Task: estimate the LDA result for trinickel tetrasulfide (Ni3S4) (I4_1/amd, No. 141).
Answer: D(E) averaged from about 0.4 eV below to about 0.4 eV above EF 0.637 states/eV per atom